r²SCAN+rVV10 run on perovskite SrTiO3 with 4 Ba for Sr in 8 formula units, one quasi-random cell, (111) film at -2% biaxial strain, space group Cc, pseudocubic axes a ≤ b ≤ c (remark: not checked against measurements; for one orientation of the dopants) finished: unit-cell dimension a = 3.911 Å, lattice constant b = 3.911 Å, c = 3.913 Å, volume per formula unit = 59.82 Å³, mean interoctahedral B–X–B bond angle = 175.7 °, maximum absolute deviation of the lattice angles α, β, γ from 90° = 1.2 °
r2SCAN run on monoclinic zirconia, Pt at the Zr position, total magnetic moment 2 μB for q = +2 and 1 μB for q = +1 (remark: the same atoms are lower as another defect; one charge would lose its carrier to a band; the host itself traps this carrier about as well; this method missed its lab check) finished: double donor level (2+/+) above E_v = -0.11 eV, double donor level (2+/+) below E_c = 4.27 eV
HSE06-D3(BJ)//r²SCAN+rVV10 run on pristine MgO(100) surface, ligand transfer O* + BBr3 → O-BBr2* + Br*, which hands Br to a top Mg atom (originally bonded to 5 O), periodic surface cell, 1.41 nm² in area (remark: not checked against measurements) finished: adsorption energy E_ads prior to reaction, with negative values for exothermic adsorption = -2.80 eV
harmonic transition-state theory on optB88-vdW//rev-vdW-DF2 run on the reaction AlFI2* → AlI2* + F* on Al-terminated NiAl(100) (remark: the same calculation in rev-vdW-DF2 missed its lab check on barriers) finished: decadic logarithm of the forward rate coefficient in s⁻¹ at 200 °C = 8.1, decadic logarithm of the forward rate coefficient in s⁻¹ at 300 °C = 8.9, decadic logarithm of the forward rate coefficient in s⁻¹ at 400 °C = 9.4, log₁₀ of the surface reaction probability per collision from the gas phase at 300 °C = 0.0
PBEsol run on theta-alumina, Sn in an interstitial position, lowest-energy structure on the migration pathway (remark: a rival form or path lies close; not checked against measurements) finished: relaxation volume ΔV_rel of the 0 charge state = 26.9 Å³
r2SCAN run on amorphous indium-zinc oxide (1:2 In:Zn), O atom (bonded to 1 In and 3 Zn; 3.88 Å from the defect) at an O vacancy (charge +2; the missing O was bonded to 3 In and 1 Zn; nearest metals In at 2.2 Å, Zn at 2.2 Å, In at 2.5 Å, In at 2.5 Å and Zn at 3.2 Å) (remark: such values missed their lab check; a learned potential made the glass; includes a lasting rearrangement of the glass) finished: ¹⁷O NMR quadrupolar coupling parameter C_Q = -1.01 MHz, asymmetry parameter η of the electric field gradient tensor = 0.39
ωB97X-D3(BJ) run on gas-phase protolysis W((CH3)3CN)2(N(CH3)2)2 + N2H4 → W((CH3)3CN)2(N(CH3)2)(NH2NH) + HN(CH3)2 finished: W–N bond distance (reacting bond, first reactant) = 1.97 Å, Mayer bond order in reactant 1 of the W–N bond involved in the reaction = 1.06, atomic charge of W in the first reactant from Hirshfeld population analysis = 0.65 e, bond distance d(H–N) (reactant 2, reacting bond) = 1.02 Å, MBO(H–N) for the reacting bond in the second reactant = 0.99
ωB97M-V/SMD//B3LYP-D4 with no outer waters run on aqueous [Si(C2O4)3]²⁻, octahedral, singlet, ligand bound by 6 carboxyl O; ligand, in any protonation state: oxalate finished: IAO charge on Si = 1.86 e, mean intrinsic atomic orbital charge per oxalate ligand = -1.28 e
PBEsol at r²SCAN's lattice run on β-silicon nitride, complex formed by Ti at the Si position and P at the Si position, C1 geometry, q = -2 finished: d_min(P–N) at the defect = 1.669 Å
HSE06 (partly with r²SCAN force constants) + T-matrix and Boltzmann transport run on zinc-blende GeSi, Co at the Si position, ordered structure, neutral charge state with 1 unpaired electron, defect concentration 1×10²⁰ cm⁻³ (remark: the same calculation in r2SCAN missed its lab check; leaves out scattering by the defect's spin or reorientation; rough, as its electronic state depends on the k-points; the real, disordered material conducts heat much less well) finished: mean phonon-defect scattering rate τ⁻¹ at 0.5 THz from the force-constant perturbation V_K alone = 0.18 ns⁻¹, mean phonon-defect scattering rate τ⁻¹ at 1 THz from the force-constant perturbation V_K alone = 4.4 ns⁻¹, mean phonon-defect scattering rate τ⁻¹ at 1.5 THz from the force-constant perturbation V_K alone = 69 ns⁻¹, mean phonon-defect scattering rate τ⁻¹ at 2 THz from the force-constant perturbation V_K alone = 220 ns⁻¹, mean phonon-defect scattering rate τ⁻¹ at 3 THz from the force-constant perturbation V_K alone = 93 ns⁻¹, mean phonon-defect scattering rate τ⁻¹ at 4 THz from the force-constant perturbation V_K alone = 79 ns⁻¹
r2SCAN run on hexagonal molybdenum phosphide (P-6m2), In at the P position, chemical-potential range limited by precipitation of the pure elements or by vacancies forming spontaneously, without other compounds as competing phases (remark: not checked against measurements) finished: In impurity formation energy in the Mo-rich limit, referenced to bulk In = 2.16 eV, In impurity formation energy in the P-rich limit, referenced to bulk In = 3.57 eV
r2SCAN run on wurtzite-structure Al0.75Sc0.25N containing 8.33 at.% zinc and 8.33 at.% zirconium relative to total cations, σ = 0, Al28Sc12Zr4Zn4N48 SQS (one configuration), homogeneous P reversal, wurtzite → h-BN-like → inverted wurtzite (remark: not checked against measurements) finished: activation barrier for ferroelectric switching = 90.5 meV per formula unit, reaction energy of polarization switching, E_final − E_initial, without dopant rearrangement = 5.2 meV per formula unit, P_s = ΔP/2 along the c axis = 108.7 μC/cm²
rev-vdW-DF2 run on hydroxylated monoclinic HfO2(001), with 7.6 bridging OH per nm², ordered monolayer of the silanetriol C18H40O3Si (O-H* + R-Si(OH)3 → O-Si(OH)2R* + H2O, R = octadecyl), 3.79 molecules per nm², 1 per cell (remark: this kind of calculation missed its lab check; such tilts were far too large; the silanes aren't cross-linked) finished: tail tilt angle θ from the surface normal = 49 °
r²SCAN molecular dynamics run on rearranged form of amorphous InGaZnO4 with OH, then modified (OH replaced by F: 3.4 per nm²), recoil ejection of InF from the surface, kick along the outward normal to the group InF as a whole, which has 4 In-O and 1 In-F bonds to the surface and whose In lies 1.99 Å below the highest atom, 1.16 nm² cell at 0 K, one trajectory after a recoil of 8.959 eV, the departing fragment being the kicked atoms with any ligands that hung on them, less any that have broken away (remark: may be off, as the trajectory didn't conserve energy well; a learned potential made the glass) finished: Δz of the departing fragment at 193.3 fs = 3.50 Å, Δz of the departing fragment at 269.8 fs = 4.01 Å, Δz of the departing fragment at 335.8 fs = 4.51 Å, Δz of the departing fragment at 421.3 fs = 5.00 Å, Δz of the departing fragment at 497.8 fs = 5.50 Å
RPBE//rev-vdW-DF2 run on reaction Ir(hfac)(CO)2* + H* → Ir(CO)2* + Hhfac* on Ir(211) precovered with 5.5 H per nm², 1.82 nm² cell, Hhfac: hexafluoroacetylacetone (enol), hfac: hexafluoroacetylacetonate finished: activation energy relative to the separately adsorbed reactants = 0.77 eV
BEEF-vdW on rev-vdW-DF2 geometries run on pristine (110) surface of rutile TiO2, ordered monolayer of the thiol C2H6S (R-SH → RS* + H*, R = ethyl, H* on a surface anion), 2-molecule cell, 3.49 molecules/nm² (remark: this kind of calculation missed its lab check; sensitive to the slab's thickness; such changes were mostly too negative; protons moved, so the layer isn't quite the equation's product) finished: vacuum level shift ΔE_vac on coating, excluding band bending = -1.23 eV
r2SCAN run on amorphous indium-zinc oxide (1:3 In:Zn), Zn atom (bonded to 5 O; 3.70 Å from the defect) at an O vacancy with one H 3.9 Å away (charge -1; as H on metal; the missing O was bonded to 1 In and 3 Zn; the metals nearest to the vacant site are Zn at 1.5 Å, Zn at 1.7 Å, Zn at 1.8 Å, Zn at 2.6 Å and Zn at 2.9 Å) (remark: not checked against measurements; a learned potential made the glass; metals trap two of the electrons, and in HSE06 such forms are almost never as stable as charge +1; without the cell's charged background, about 0.2 eV higher per unit of positive charge; with the core hole its sign may differ) finished: Zn 1s binding energy shift in the initial-state approximation, relative to the Zn mean in the pristine film = -0.26 eV, initial-state chemical shift of the Zn 1s XPS binding energy from the same atom's defect-free value = 0.04 eV
ωB97M-V//PBE0-D3(BJ) run on the gas-phase reaction cyclo[C(CHCHO)CHCHCHCH] → cyclo[C(CHCO)CHCHCHCH] + H finished: heat of reaction, ΔH, at 298 K = 302.3 kJ/mol
r2SCAN run on orthorhombic nickel monosilicide (Pnma), defect complex of As_Si with off-centre O_Ni, MnP prototype, 96-site cell, pair distance d = 4.28 Å vs 3.93 Å between their ideal sites, no host neighbors in common, O 3-fold coordinated by Si (remark: not checked against measurements; may include binding to the vacancy beside O) finished: binding energy of the complex (positive if association is favoured) = 0.019 eV
rev-vdW-DF2 run on Ru(Me-amd)2(CO)2 adsorbed on Ru(10-15) precovered with 5.9 Al per nm², 1.69 nm² cell, Me-amd: N,N'-dimethylacetamidinate finished: q_Bader(ads) = -2.08 e, adsorption-induced work function change = -0.95 eV, upper end of the adsorbate's harmonic vibrational spectrum = 3093 cm^-1
HSE06 + one-dimensional multiphonon theory run on hexagonal lanthanum oxide (P-3m1), Bi at the La position, μ_tot(q = 0) = 0 μB, μ_tot(q = -1) = 1 μB, q = 0 in a metastable atomic configuration (remark: one charge is never the lowest (negative U); from an extrapolated curve; other routes probably dominate; such values missed their lab check badly, and real capture can be far faster) finished: direct nonradiative multiphonon electron capture cross section at room temperature, initial charge state 0 = 4e-17 cm², direct nonradiative multiphonon electron capture cross section at T = 150 K, initial charge state 0 = 5.3e-17 cm², direct nonradiative multiphonon electron capture cross section at T = 450 K, initial charge state 0 = 3.1e-17 cm², electron trapping coefficient at room temperature via direct multiphonon emission, trap charge state 0 prior to capture = 4.5e-10 cm³/s, local Arrhenius activation energy of the electron-capture cross-section σ_n at about 300 K, trap charge 0 before capture = -0.01 eV
DD-r²SCAN run on zinc-blende gallium antimonide (F-43m), antimony–gallium divacancy, ground-state configuration in each charge state (remark: not checked against measurements) finished: lowest principal elastic dipole moment at charge 0 (positive sign: defect expands the lattice) = -2.6 eV, intermediate eigenvalue of the elastic dipole tensor in charge state 0 (positive for lattice expansion) = 1.3 eV, maximum eigenvalue of the elastic dipole tensor P_ij for q = 0 (positive = expansive) = 1.3 eV
RPBE run on La at the coincidence-site-lattice interface Cu(111)/bcc Ta(110), one solute per 0.78 nm² of interface, lattice-matched at 14:10 surface cells with a 10.2° twist, mismatch strain of 3.1% and -2.7% taken up by Ta (remark: the same calculation in r2SCAN missed its lab check; an idealized interface, with no sites tried inside the Ta; the conductor would break within itself first) finished: Rice-Wang change in work of separation per solute atom, solute on the Ta fracture surface (negative if embrittling) = -1.37 eV
r²SCAN-D4/SMD//B3LYP-D4 run on aqueous cleavage of the B-N bond of B(NH2)2-NHB(NH2)2 (a cluster model of boron nitride) by water, assisted by H3PO4, associative pathway, second alternative to the lowest one located, 3 additional explicit waters, etchant concentration 1 mol/L (remark: this method missed its lab check) finished: free energy of activation ΔG_act (25 °C, max. rise from reactants or any prior minimum) = 58.6 kJ/mol
r2SCAN run on amorphous multicomponent oxide with In, Ga and Zn cations in a mole ratio of 1:1:2, O atom (bonded to 1 Ga and 3 Zn; 2.78 Å from the defect) at interstitial H (charge -1; as H on metal; nearest metals Zn at 1.8 Å, Zn at 1.8 Å, Zn at 2.5 Å, Zn at 2.7 Å and In at 3.0 Å) (remark: not checked against measurements; a learned potential made the glass; usually not the lowest form at this charge; without the cell's charged background, about 0.2 eV higher per unit of positive charge; with the core hole its sign may differ) finished: O 1s binding energy shift in the initial-state approximation, relative to the O mean in the pristine film = 0.27 eV, initial-state chemical shift of the O 1s XPS binding energy from the same atom's defect-free value = -0.18 eV
r2SCAN run on zincite (zinc oxide), complex formed by S at the O position and Na at the Zn position, charge +3, C1 but nearly Cs symmetry, local vibrational mode: the 3rd highest of 6 found about its light atoms, mostly of atoms other than the defect's S, in a phonon gap (remark: its lab check passed, but had no case like this; further local modes may be missing) finished: Δω_harm (³²S → ³⁴S, defect S atom) = -0.6 cm^-1
rev-vdW-DF2 on r²SCAN+rVV10 geometries run on amorphous SiO2 structure of typical density obtained via bond-switching moves, reaction Si-O + H2 → Si-H + H-O of one molecule with one Si-O bond, one site chosen for a low-lying TS, d(Si–O) = 1.64 Å, ∠Si–O–Si = 129°, 4 O on the attacked Si, 2 Si on the leaving O (remark: not checked against measurements; the glass is a bond-switching model) finished: pre-reactive complex energy relative to the separated reactants (free molecule and empty glass) = -0.09 eV
RPBE run on 4-atom Pd cluster on θ-TaN(0001) with a full layer of NH in the sites of the next N, putative global minimum, unreacted with the surface (remark: the same calculation in r2SCAN+rVV10 missed its lab check; a lower flat form between the capping groups may have been missed; this method wrongly makes the bulk metal magnetic; a cluster changed between flat and heaped in this method; an idealized termination) finished: formation energy per atom relative to the bulk metal = 1.55 eV
all-electron r²SCAN ΔSCF on r²SCAN+rVV10 geometries run on gaseous fluorodimethylaluminium (AlMe2F), C atom (bonded to 3 H and Al; one of 2 alike), isolated gas-phase molecule (remark: its lab check passed, but lacked some of these elements) finished: C 1s BE shift from C with 4 bonded H neighbors in CH4 vapor = -0.92 eV
r²SCAN+rVV10 run on bare GaN(10-10), band of the rock of CH3 bonded to N (the 2nd highest in wavenumber of 3 such; one mode per cell) at the reacting site after the step SiMe3(NMe2) → SiMe3* + NMe2*, 1.0 nm² cell (remark: not checked against measurements; the product may have lower forms) finished: out-of-plane IR intensity per cell = 0.0 km/mol
DD-PBE0 on HSE06 geometries run on cassiterite (tin dioxide), complex formed by Sb at the Sn position and Ga at the Sn position, charge +1, spin 1/2, about Cs symmetry, nucleus: Sn with 6 O at 2.00 to 2.18 Å, 2.18 Å from the atom with the most spin finished: ∫(ρ↑ − ρ↓) dV over the atom's Voronoi cell = -0.006 electrons
r²SCAN+rVV10 run on In2S3/In2S3 bilayer with α-In2Se3-type layers, octahedral sides outward and stacking sequence AcBbA BcCaB, -2% equibiaxial strain, bottom-up stacking notation, uppercase anions (remark: not checked against measurements; a layer's own planes slip at some shifts, so it may keep its form only by symmetry) finished: E_VBM − E_vac(top) at 0.12 of the way from Γ to M = -7.286 eV, proportion of the valence-band-edge state localised in layer 1 from the bottom = 100 %, proportion of the valence-band-edge state localised in layer 2 from the bottom = 0.00 %, Γ-valley conduction band edge E_c relative to the vacuum level on the upper side = -5.865 eV, fraction of the CBM state localized on layer 1 from the bottom = 48 %, fraction of the CBM state localized on layer 2 from the bottom = 52 %